DFT results

## ZnVRhO4 in I41/amd, random alloy
r2SCAN+U results
mixing energy: -1.7 meV/atom
interaction parameter: -0.023 eV per shared site
net spin moment: 0.00 μB/atom
density: 6.21 g/cm³
volume above Vegard's law: -0.1 %

## triclinic In$_{2}$Cr$_{3}$F$_{8}$ in P-1, triclinic, (01-1) slab, top layer In (out of InF), then F, F, Cr, InF, F, Cr, F, F (out of InF) and Cr, from the bulk band edges
r2SCAN+U+rVV10 results
electron affinity: 2.9 eV

## pyrite-type GeN$_{2}$ in Pa-3, cubic, (210) slab, top layer half a plane of N, then half a plane of Ge, half a plane of N and N
DFT (r2SCAN) results
outer atoms move out from slab middle (N): -0.04 Å

## kesterite Ag$_{2}$ZnSnTe$_{4}$, $\mathrm{V_{Zn}}$, under the most favorable growth conditions for the defect
r2SCAN+rVV10 with HSE06 band edges results
formation energy with Fermi level at valence band top (charge 0): 1.24 eV
formation energy with Fermi level at valence band top (charge -1): 1.28 eV
formation energy with Fermi level at valence band top (charge -2): 1.45 eV